DFT results

Q: What does r2SCAN meta-GGA give for the (110) surface of YCu6O8 (Fm-3m) (slab: large)?
A: The ΔE_O* (r2SCAN) is 2.74 eV, the E_ads of OH (r2SCAN) is 0.64 eV and the r²SCAN adsorption energy difference ΔE_O − ΔE_OH is 2.10 eV.

Q: What does r2SCAN meta-GGA give for a (110)-oriented Fe5Co3 surface (Im-3m)?
A: The ΔE_O* (r2SCAN) is -1.02 eV, the ΔE_N* (r2SCAN) is -0.79 eV and the r²SCAN adsorption energy difference ΔE_N* − ΔE_O* is 0.229 eV.

Q: What does r2SCAN meta-GGA give for a (221)-oriented Fe3Co5 surface (Cmmm)?
A: The ΔE_O* (r2SCAN) is -0.814 eV.

Task: estimate the r2SCAN meta-GGA result for a (010)-oriented NiPd2Te2 surface (Ibam) (slab: large).
Answer: ΔE_O* (r2SCAN) 2.48 eV, E_ads of CO (r2SCAN) -0.25 eV and r²SCAN adsorption energy difference ΔE_O − ΔE_CO 2.731 eV

Task: estimate the r2SCAN meta-GGA result for a (100)-oriented Hf2PtCu surface (P2_1/m).
Answer: ΔE_O* (r2SCAN) -2.91 eV, ΔE_C* (r2SCAN) 1.77 eV and r²SCAN adsorption energy difference ΔE_C* − ΔE_O* 4.683 eV